DFT results

[r2SCAN-D4//ωB97X-D3(BJ)] gaseous HfF4(NHMe2), name: (dimethylamine)tetrafluorohafnium (remark: not checked against measurements): vertical ionization energy = 10.75 eV, adiabatic ionization energy (the cation is in loosely held pieces) = 8.74 eV
[ωB97M-V//r2SCAN+rVV10] MgCl₂(10-14), reaction Mg(CO)2* + 2 Cl* → Mg vacancy + MgCl2(CO)2(g) at a top Mg atom (originally bonded to 5 Cl), 1.56 nm² supercell (remark: not checked against measurements; a state may be metastable): desorption energy of the etch product = 2.55 eV
[PBE0-D3(BJ)/SMD//B3LYP-D4] reaction between H₂O and Ga(OH)₂(OGaF(OH)(H₂O))(H₂O) in water yielding GaF(OH)₂(H₂O) and Ga(OH)₃(H₂O), un-ionized molecules at 1 M in pure water, without explicit solvation (remark: checked against only a few measurements): Gibbs energy of reaction at 25 °C = 39.5 kJ/mol
[CCSD(T)//ωB97X-D3(BJ)] reaction RuI(CO)₂(g) + e⁻ → RuI(CO)⁻(g) + CO(g) (remark: not checked against measurements): thermochemical threshold energy at 0 K = -0.58 eV
[r2SCAN on r2SCAN+rVV10 geometries] bare Cu(111), Cl atom (bonded to Hf) of intact adsorbed HfCp2Cl2, coverage 1.14 per nm²: Bader charge of Cl (ground state) = -0.65 e
[transition-state theory on rev-vdW-DF2//r2SCAN+rVV10] OH-terminated amorphous HfO₂ (6.7 OH nm⁻²), reaction O-H* + Hf(MeCp)2Me(OMe) → O-Hf(MeCp)2(OMe)* + CH4 (Hf(MeCp)2Me(OMe) = methoxo(methyl)bis(methylcyclopentadienyl)hafnium) at a full inhibitor layer of butanethiol (bound by BuSH + OH* → C4H9S* + H2O; 3.3 per nm²), 1.19 nm² supercell, gas pressure 10 Pa (remark: not checked against measurements; a surface atom is drawn up, over an unknown barrier; an unconfirmed saddle; one patch of a glass that a learned potential made; the separated products may be too high; with estimated vibrations): log10 of the net rate per site in s⁻¹, ignoring competing reactions (150 °C) = -26.1, log10 of the net rate per site in s⁻¹, ignoring competing reactions (250 °C) = -22.1, log10 of the net rate per site in s⁻¹, ignoring competing reactions (350 °C) = -19.3
[B3LYP-D4/C-PCM] second intermediate in the aqueous cleavage of the Ge-O bond of Ge(OH)3-OSiH3 (a cluster model of SiGe's oxide) by acetic acid, 3 further explicit waters, etchant at 1 mol/L, associative path; at this point: adduct: Ge-O distance (bond to the leaving group) = 2.092 Å
[r2SCAN-D4//rev-vdW-DF2] solid Zr(C5H4Me)2Cl2, molecular crystal, space group Pnma, 4 formula units per primitive cell, hypothetical packing copied from the Hf analogue (remark: the same calculation in rev-vdW-DF2 missed its lab check on differences between like compounds): static sublimation energy (no vibrations) = 107.4 kJ/mol, sublimation enthalpy at 298 K = 102.3 kJ/mol, D4 dispersion part of the static sublimation energy = 58.4 kJ/mol
[a collision-limit estimate on ωB97M-V//PBE0-D3(BJ)] gas-phase reaction SiMe3(hfac) → SiMe3 + hfac, hfac: hexafluoroacetylacetonato (remark: not checked against measurements): log10 of an upper bound on the high-pressure rate constant in s⁻¹ (200 °C) = -30.1, log10 of an upper bound on the high-pressure rate constant in s⁻¹ (300 °C) = -21.3, log10 of an upper bound on the high-pressure rate constant in s⁻¹ (400 °C) = -15.1
[HISS + transition-state theory with a kT/h prefactor] Si dangling bond with three Si back-bonds near the SiO₂/Si₀.₇₅Ge₀.₂₅(001) interface, the Si₀.₇₅Ge₀.₂₅ strained to Si, 0.8 Å into the Si0.75Ge0.25 from interface 2, total charge 0, reaction: Si-H → bare Si + H in a nearby bond (remark: one path at one site in one model; more than one step, with one saddle converged; the products have a lower arrangement; the same calculation in HSE06 missed its lab check): log10 of the zero-point-corrected reverse rate per second (at 125 °C) = 5.4, log10 of the zero-point-corrected reverse rate per second (at 400 °C) = 8.7
[r2SCAN on r2SCAN+rVV10 geometries] β-Si3N4(0001) with 6.0 NH2 and 6.0 NH per nm², C atom (bonded to 3 H and Zn; one of 2 alike) of intact adsorbed ZnMe2, coverage 0.67 per nm²: Bader charge of C (ground state) = -0.29 e, Bader charge of C (with the core hole, counting its charge) = -1.18 e, adsorbate's gain of Bader electrons with the core hole (which overstates the charge transfer) = 0.10, range of the initial-state C 1s shifts over the like atoms (highest less lowest) = 0.11 eV
[DFT (r2SCAN)] GaAs (F-43m), ordered alloy with Cd on 1 of 8 Ga sites, neutral Ga7CdAs8 cell of symmetry F-43m, in tension along [111], other stresses relaxed: shortest Ga-As distance (among the unstrained crystal's neighbours, at the highest stress) = 2.45 Å, longest Ga-As distance (among the unstrained crystal's neighbours, at the highest stress) = 2.90 Å, shortest Cd-As distance (among the unstrained crystal's neighbours, at the highest stress) = 2.67 Å, longest Cd-As distance (among the unstrained crystal's neighbours, at the highest stress) = 2.68 Å
[r2SCAN+rVV10] amorphous SiO₂ with a surface OH density of 4.1 nm⁻², C atom (in a molecule with no bond to the surface; bonded to O and Co; one of 2 alike) of intact adsorbed CoCp(CO)2, areal coverage of 0.69 per square nanometer (remark: one small patch, and a learned potential made the glass; the surface is metastable, as it has a lower form): bond length C-O = 1.15 Å, bond length C-Co = 1.72 Å, height above the adsorbate-free surface's top heavy atom = 1.2 Å
[r2SCAN+rVV10//rev-vdW-DF2] reaction Mo(CO)6* → Mo(CO)5* + CO* on Si-terminated tetragonal MoSi2(112) precovered with 15.7 Si per nm², supercell area of 1.65 nm² (remark: this method puts whole depositions too far uphill; the surface itself rearranges; the layer rearranges into a lower form than its reference; the search may have missed a lower arrangement of the layer; the layer is metastable): reaction energy (each species adsorbed separately) = -0.39 eV
[r2SCAN on r2SCAN+rVV10 geometries] a-SiBCN (8 at.% H, Si₂₈B₂₄N₅₄C₈H₁₀ supercell), reaction Si-C + H2O → Si-OH + H-C of one molecule with one Si-C bond, attack at the Si of one SiN2C2 unit, 1.81 Å bond taken as typical, leaving C attached to 2 B and 2 Si at 81°, 104° and 132° to this bond (remark: not checked against measurements; the glass is a bond-switching model; this glass's gap and easiest reactions may be those of defects): energy of the molecule beside the bond before it reacts (relative to the free gas and the empty glass) = -0.53 eV
[rev-vdW-DF2] Ag2 cluster adsorbed on monolayer WS₂, unreacted with the surface (remark: the same calculation in r2SCAN+rVV10 missed its lab check): energy of the heaped or upright form less the flat-lying form = -0.05 eV
[a collision-limit estimate on PBE0-D3(BJ) with Lindemann falloff] gas-phase reaction SiHBr3 → SiBr3 + H (remark: not checked against measurements): log10 of an upper bound on the rate constant in s⁻¹ (300 °C, in 100 Pa of N2) = -16.0
[r2SCAN-D4//ωB97X-D3(BJ)] dissociative ionization of gaseous IrH(PF₃)₃ by electron impact to give IrH(PF₃)₂ + PF₃⁺ + 2 e⁻ (remark: not checked against measurements): thermochemical threshold energy at 0 K = 13.32 eV
[HSE06 on r2SCAN geometries] a-InGaZnO₄, O atom (bonded to 1 Ga and 2 Zn; 2.44 Å from the defect) at interstitial H (charge -1; as a hydroxyl; nearest metals Zn at 2.4 Å, Zn at 2.5 Å, Ga at 2.5 Å, Ga at 2.5 Å and In at 2.8 Å) (remark: such values missed their lab check; a learned potential made the glass; metals trap two of the electrons, and in HSE06 such forms are almost never as stable as charge +1; the sign means little, as η is near 1): quadrupole coupling C_Q of ¹⁷O = -4.46 MHz
[ωB97M-V/SMD//B3LYP-D4 with no outer waters] aqueous [Co(C10H12N2O8)(H2O)]²⁻, capped trigonal prismatic, quartet, ligand bound by 2 amine N and 4 carboxyl O; ligand, in any protonation state: ethylenediaminetetraacetate: HOMO energy = -8.765 eV, LUMO energy (may be a diffuse state) = 0.927 eV, continuum solvation energy = -790.0 kJ/mol, dipole moment (about the center of mass) = 14.61 D
[DFT (r2SCAN)] β-Ga2O3 (C2/m), C on O's site next to Ti on Ga's site, in its lowest form at each charge (remark: the pair may not be bound; not checked against measurements): relaxation volume (charge +3, Fermi level at the valence band top) = 7.9 Å³, relaxation volume (charge +3, Fermi level at the conduction band bottom) = 29.5 Å³, slope of the formation energy with tensile biaxial strain in the (001) plane (charge +3, Fermi level at the valence band top) = -39 meV/%, slope of the formation energy with tensile strain under uniaxial stress along [100] (charge +3, Fermi level at the valence band top) = 54 meV/%
[DFT (r2SCAN)] Si-terminated fluorite CoSi2(111) under a thin melt-quenched Ta layer, layer of 26 atoms per nm², mean of 2 samples, cut with its top layer 0.77 Å above the next (Co) layer, 147 Å² surface cell (remark: not checked against measurements; a learned potential made the layer; so thin a layer can crystallize, which makes the result depend on the cell): fraction of reflected electrons that keep their in-plane wavevector = 0.38, fraction of electrons reflected into another band = 0.52
[r2SCAN+rVV10] initially bare amorphous Al₂O₃ surface at an adsorbed HF coverage of 0.9 nm⁻², reaction HF(g) → HF(surface, split or whole), 1.11 nm² supercell (remark: not checked against measurements; a rebuilt layer, which a real surface needn't reach; one patch of a glass that a learned potential made): mean reaction energy (from zero up to this coverage) = -2.80 eV
[DFT (r2SCAN)] Mg-doped (10-11)[1-210] symmetric tilt GB in hcp Ru, one segregated atom for every 0.66 nm² of boundary (remark: not checked against measurements): free-surface segregation energy from a substitutional site in bulk Ru (negative if bound) (solute at its most stable site on either fracture surface) = -1.88 eV
[PBEsol (partly with r2SCAN force constants) + T-matrix and Boltzmann transport] BN (F-43m), interstitial Si, neutral, 1e20 defects/cm³ (remark: the same calculation in r2SCAN missed its lab check; from a small supercell, whose images affect the defect strongly): lattice thermal conductivity at 300 K (free paths limited by boundaries to 20 nm) = 48.8 W/(m K), lattice thermal conductivity at 300 K (free paths limited by boundaries to 100 nm) = 99.1 W/(m K), lattice thermal conductivity at 300 K (free paths limited by boundaries to 1000 nm) = 146 W/(m K)
[scalar-relativistic ωB97M-V] niobium–iridium neutral-atom pair in isolation, lowest-energy electronic solution found, vs. two non-interacting atoms (remark: not checked against measurements; lacks spin-orbit coupling, which matters here): interaction energy (1.8 Å apart) = -2.085 eV, interaction energy (2 Å apart) = -4.020 eV
[CCSD(T)//ωB97X-D3(BJ)] Cl⁺ fragment ion production via e⁻ + AuCl₂ → AuCl + Cl⁺ + 2e⁻ in the gas phase (remark: not checked against measurements): thermochemical threshold energy at 0 K = 15.26 eV
[HSE06-D3(BJ)//r2SCAN+rVV10] bulk MgO (Fm-3m), etch reaction MgO(s) + 2 H(Me2amd)(g) → Mg(Me2amd)2(g) + H2O(g) (Me2amd = N,N'-dimethylacetamidinate) (remark: only r2SCAN+rVV10 has a lab check's verdict): overall reaction energy per atom removed = 2.25 eV
[hybrid DFT (HSE06)] KAu₄Sn₆ (Fddd, No. 70), r²SCAN geometry, a < b < c setting: mean Fermi velocity = 7.75 ×10⁵ m/s
[LAK on r2SCAN geometries] amorphous 4:2:3 indium-gallium-zinc oxide, O atom (bonded to 4 In; 3.16 Å from the defect) at interstitial H (charge -1; as H on metal; nearest metals In at 1.8 Å, In at 2.2 Å, Zn at 2.4 Å, In at 2.5 Å and In at 3.1 Å) (remark: such values missed their lab check; a learned potential made the glass; usually not the lowest form at this charge): quadrupole coupling C_Q of ¹⁷O = 2.35 MHz
[DFT (r2SCAN)] diamond-cubic Ge (Fd-3m), S on Ge's site, charge +1, 1 unpaired electron (remark: sensitive to a small gap between the defect's levels): stretching force constant between S and Ge (the nearest Ge) = 1.9 eV/Å², stretching force constant between S and Ge (the 2nd to 4th nearest Ge) = 0.6 eV/Å²
[scalar-relativistic r2SCAN] gallium–cadmium neutral-atom pair in isolation, lowest-energy spin-unrestricted solution found: expectation value of S² (1.3 Å apart) = 3.76, expectation value of S² (1.4 Å apart) = 3.76, expectation value of S² (1.5 Å apart) = 0.76, expectation value of S² (1.6 Å apart) = 0.76, expectation value of S² (1.8 Å apart) = 0.76, expectation value of S² (2 Å apart) = 0.76